DFT results

## Co7Pt6 (space group R-3m, no. 166)
r2SCAN+Gutzwiller results
ratio of the Gutzwiller effective mass to the band mass: 1.23
single-axis root-mean-square local moment of the most magnetic atom in the Gutzwiller approximation: 1.47 Bohr magnetons